Calculated properties

hydroxylated α-Al2O3(0001), with 15.3 bridging OH per nm², F atom (bonded to Ti; accepting 2 H bonds from O; one of 2 alike) of intact adsorbed TiF4, coverage 0.73 per nm² by r2SCAN on r2SCAN+rVV10 geometries => Bader charge of F (ground state) -0.69 e, Bader charge of F (with the core hole, counting its charge) 0.01 e, adsorbate's gain of Bader electrons with the core hole (which overstates the charge transfer) 0.18, range of the initial-state F 1s shifts over the like atoms (highest less lowest) 0.06 eV
clean (110) surface of tungsten, surface W atom (bonded to H and 10 W, and to C and Si of the adsorbate; 0.1 Å above the adsorbate-free surface's top heavy atom; one of 2 alike) beside reacted SiMe3Cl (split into C3H9Si (on W) and Cl (on W)), θ = 0.88 nm⁻² by RPBE ΔSCF on r2SCAN+rVV10 geometries (remark: its lab check passed, but had no case like this; other products may be lower) => core-level W 4f7/2 binding energy (from the Fermi level, calibrated to one measured line) 31.33 eV, core-level W 4f7/2 binding-energy shift (relative to the substrate's own line) -0.07 eV
gallium mononitride, point defect B_{Ga}, charge +1, spin 1/2, about C3v symmetry, nucleus: N with 3 Ga at 1.93 Å, with the most spin by DFT-HSE06 => isotropic ¹⁴N hyperfine coupling a 31.5 MHz, axial ¹⁴N hyperfine coupling b (A∥ = a + 2b) 37.5 MHz, quadrupole coupling eQVzz/h of ¹⁴N 4.55 MHz, field-gradient asymmetry η 0.00, net spin on the atom (in its Voronoi cell) 0.817 electrons, net s spin on the atom (in its PAW sphere) 0.022 electrons
the gas-phase abstraction Ga(C2H5)3 + OH → Ga(CH3CH)(C2H5)2 + H2O by PW6B95-D3(BJ)//ωB97X-D3(BJ) => reaction enthalpy at 298 K -99.6 kJ/mol
non-crystalline In–Ga–Zn oxide with [In]:[Ga]:[Zn] = 1:2:1, O atom (bonded to 2 Ga and 1 Zn at 1.82 to 2.07 Å), pristine, quenched model 1 by HSE06 on r2SCAN geometries (remark: such values missed their lab check; a learned potential made the glass) => quadrupole coupling C_Q of ¹⁷O 5.76 MHz
gaseous AlCl2(OH), name: dichloro(hydroxo)aluminium by ωB97X-D3(BJ) => zero-point energy 0.467 eV, lowest harmonic wavenumber 152 cm-1, highest harmonic wavenumber 3958 cm-1
zinc monosulfide (F-43m, no. 216), shear displacement of 1/6[11-2] across the (111) slip plane, glide set, ε⊥ = −3% (tension positive), work against the corresponding fixed normal stress included by HSE06 on r2SCAN geometries (remark: not checked against measurements) => unstable stacking fault energy (relaxed only along the normal) 890 mJ/m², fault energy after the whole slip (relaxed only along the normal) 10.5 mJ/m²
amorphous In-Zn mixed oxide with a molar In-to-Zn ratio of 5:1, O atom (bonded to 3 In and 1 Zn; 3.14 Å from the defect) at an O vacancy (charge 0; the missing O was bonded to 1 In and 2 Zn; nearest metals In at 1.7 Å, Zn at 1.7 Å, Zn at 2.6 Å, In at 3.5 Å and In at 3.6 Å) by DFT-r2SCAN (remark: such values missed their lab check; a learned potential made the glass) => quadrupole coupling C_Q of ¹⁷O -1.89 MHz, field-gradient asymmetry η 0.57
a-SiO2 terminated by OH at an areal density of 4.1 nm⁻², band of the bend of OH bonded to Si (the lower in wavenumber of 2 such; one mode per cell) at the reacting site before the step O-H* + O-Hf(NEtMe)3* → (O)2Hf(NEtMe)2* + HNEtMe (earlier: Hf(NEtMe)4 binds at O-H and loses NEtMe as HNEtMe), 1.5 nm² surface cell by DFT-PBEsol (remark: such values missed their lab check in r2SCAN+rVV10; one small patch, and a learned potential made the glass) => harmonic wavenumber 942 cm-1
the aqueous cleavage of the Si-O bond of Si(OSiH3)3-OH (a cluster model of SiO2) by HF2⁻, 3 further explicit waters, etchant at 1 mol/L, associative path by ωB97M-V/C-PCM//B3LYP-D4 (remark: this method missed its lab check; the change with temperature is unreliable) => log10 of the Eyring rate per bond in s⁻¹ (80 °C, 1 mol/L of etchant) 3.4
atomic phosphorus incorporated interstitially in tetragonal MoSi2 just below its Si-terminated (112) facet, 1.2 P atoms/nm², lowest-energy site 2.15–4.3 Å below the surface by rev-vdW-DF2 (remark: metastable, as a structure with a displaced host atom lies over 1 eV lower) => largest displacement of a host atom 1.18 Å, strain energy of the host lattice 4.93 eV
gaseous Mn(EtCp)2, name: bis(ethylcyclopentadienyl)manganese by B2GP-PLYP-D3(BJ)//ωB97X-D3(BJ) (remark: not checked against measurements; the double hybrid and the other functionals disagree; a ground state's spin is unsure) => adiabatic electron affinity 1.36 eV